First-principles data

TaRh7 (Fm-3m); r2SCAN; mean density of states in a window of roughly ±0.4 eV centred on E_F: 1.000 states/eV per atom
C3 Nb5 Ta1 (R3), neutral Nb vacancy (site 3 of 3), cell size N_atoms = 36; HSE06; mean density of states in a window of roughly ±0.4 eV centred on E_F: 0.365 states/eV per atom
In6N5As (Cm), neutral In vacancy (site 1 of 4), 36-atom cell, from the pure elements; PBEsol; E_form: 2.2 eV
Au3 In5 Sn1, thin film exposing the (010) face, parent-cubic {110} orientation, thickness of about 14 Å, with replacement of the outermost indium by antimony; BEEF-vdW; work function Φ: 4.5 eV
ordered In0.5GaAl0.5O3 (C2/c), (001) facet, 7.8 Å thick; HSE06; ionisation energy: 7.3 eV
In3Se2 (C2/m); mBEEF; mean density of states in a window of roughly ±0.4 eV centred on E_F: 0.283 states/eV per atom
SnGeSi10 (Pmm2), Al substituting for Si (site 7 of 10), 1 in 20; SCAN+rVV10 (remark: doubtful: it includes the strain energy of another functional's geometry); substitution energy: 0.8 eV
Al2 Ba1 Si2 (I4/mmm), neutral Al vacancy, cell size N_atoms = 25; HSE03+SOC; mean density of states in a window of roughly ±0.4 eV centred on E_F: 0.320 states/eV per atom
ordered KNa0.5Li1.5NiO2 (C222); PBEsol (remark: doubtful: the cell and its end members may not have kept one structure); excess enthalpy over a mechanical mixture of I4/mmm KNa2NiO2 and I4/mmm KLi2NiO2: 12.52 meV atom⁻¹
Zr10Si7 (P-31m), Sn substituting for Si (6-fold site), 1 in 21; MACE-MPA-0 (machine-learned potential); substitution energy: 2.0 eV
Pt3In8Ga (Pm-3m), neutral Ga-on-Pt antisite, 24-atom cell; PBEsol; mean density of states in a window of roughly ±0.4 eV centred on E_F: 0.314 states/eV per atom
Au2 Cs1 P1 (Cmcm); r2SCAN; mean atomic volume: 32 Å³ per atom
Ba4 Ca1 Ge4 Mg3 (Pm); PET-OMAD-S (machine-learned potential); ΔE_f: -0.5 eV atom⁻¹
As4 Be1 Ge2 Zn1 (I-4); PET-MAD-S 1.6 (machine-learned potential); mean atomic volume: 21 Å³ per atom
CuSn2 (Fm-3m), (111) surface, 7.4 Å film; HSE06 (remark: doubtful); mean density of states in a window of roughly ±0.2 eV centred on E_F: 0.282 states/eV per atom
chalcopyrite AgGaSe2, Cd substitutional on Ag, on 1 of 10 sublattice sites; r2SCAN+SOC (remark: doubtful: it includes the strain energy of another functional's geometry); substitution energy: 0.3 eV
Bi1 Nb1 Zr2 (P4/mmm); MACE-MPA-0 (machine-learned potential) (remark: without LO-TO splitting); highest optical phonon frequency at Γ: 135 cm-1
GeO (Pmn21); r2SCAN+rVV10; calculated E_g (direct): 2.082 eV
Al1 Au3 Y4 (Pmm2), neutral Y vacancy (next to 4 Al and 3 Au), cell size N_atoms = 32; r2SCAN; average outward displacement of the defect's nearest neighbors: -0.232 Å; maximum change in position of a host atom: 0.444 Å
Fe4 Li1 P4 U1 (Cmmm), S substitutional on P (site 1 of 2), dopant: S, 8.33%; r2SCAN; a: 5.326 Å; b: 9.131 Å; lattice parameter c: 5.315 Å; mean dopant-site bond length (CN = 5): 2.221 Å; relative change in mean atomic volume: 0.128 %
ordered LiIn0.5Al0.5Se2 (I-42m), Pb substitutional on In, on 1 of 4 sublattice sites; optB86b-vdW (remark: doubtful: it includes the strain energy of another functional's geometry); substitution energy: 1.0 eV
Ag9 Mg2 Sr1 (C2/m); r2SCAN; a: 9.697 Å; b: 5.596 Å; lattice parameter c: 9.556 Å
B1 Nb1 Pt1 (Cmcm), neutral Nb vacancy, relative to the pure elements, supercell of 30 atoms; HSE06 (remark: doubtful: it includes the strain energy of another functional's geometry); E_form: 4.8 eV
Ca1 O4 W1 (I4_1/amd), F substitutional on O, on 1 of 24 sublattice sites; r2SCAN+rVV10 (remark: doubtful: it includes the strain energy of another functional's geometry); substitution energy: 0.9 eV